Computed values

HSE06 predicts that Ge1 N4 Sn2 [P2₁/m] has a calculated smallest direct gap of 1.647 eV.
vdW-DF-C09 gives KLaSiS4 [P21/m] (+2.4% biaxial strain in the (001) plane, other dimensions held) (remark: doubtful) a hole mass (harmonic mean over directions) of 0.677 m_e.
PBE predicts that C2 N2 Nb3 Ta1 [Cm] (+2% strain along the [010] axis, no transverse cell relaxation) has a density of states within about 0.2 eV of the Fermi level of 0.427 states/eV per atom.
PBE predicts that Ag3 Cu2 Ga1 Ni2 [Pmmm] (P = 6 GPa) has a volume of 14 Å³/atom.
PBEsol gives Hf2 O6 Sn1 Sr1 [P4/mmm] (P = 4 GPa) a calculated band gap of 3.1 eV.
PET-MAD-S 1.6 (machine-learned potential) predicts that molybdenum mononitride [I4/mmm] (remark: doubtful: it includes the strain energy of another functional's geometry) has an energy of formation of -0.3 eV/atom. In the lab, MoN (phase not stated) shows a formation enthalpy of -70 kJ/mol, or -0.363 eV/atom.
PBEsol predicts that silicon(IV) sulfide [P6₂22] has a calculated smallest direct gap of 1.975 eV.
r2SCAN predicts that Fe1 Li1 P1 [P4/nmm] (uniaxially strained by -3% along [001]) has a volume of 13 Å³/atom.
PBEsol gives Mg3Zn2CdS3Se3 [P31m] (+2.4% uniaxial strain along [0001]) (remark: without LO-TO splitting) a top optical phonon of 337 cm-1.
PBEsol gives Ti3VO6 [R3] (+0.75% uniaxial strain along [11-20]) a lattice constant a of 5.000 Å, a lattice constant c of 13.92 Å, a density of 4.778 g/cm³, a mean distance to the nearest neighbour of 1.976 Å, a shortest distance from V to its first shell of neighbours of 2.020 Å and a longest distance from V to its first shell of neighbours of 2.040 Å.
LDA gives Ge1 O2 Sn1 [Cmc2₁] (remark: doubtful: it includes the strain energy of another functional's geometry) an energy of formation of -1.3 eV/atom.
RPBE gives CsCl-type ruthenium monosilicide [Pm3̄m] (uniaxially strained by -1.5% along [001]) a volume of 13 Å³/atom.
GFN1-xTB (tight binding) gives Al1 Ga6 In1 N8 [P4̄2m] ((001)-plane biaxial strain: -1.2%) an energy relative to the unstrained cell of 1.661 meV/atom and a mean in-plane stress, positive in tension of -1.695 GPa.
MACE-MPA-0 (machine-learned potential) predicts that Hf1 Na2 O4 Sn1 [Cm] (remark: doubtful: it includes the strain energy of another functional's geometry) has an energy of formation of -2.1 eV/atom.
PBE predicts that InGa4P3As2 [R3m] (+1% uniaxial strain along [0001]) has a mean transverse strain of -0.179 %.
PBE0 gives N2 O1 Ti2 [Cmc2₁] a calculated smallest direct gap of 4.085 eV.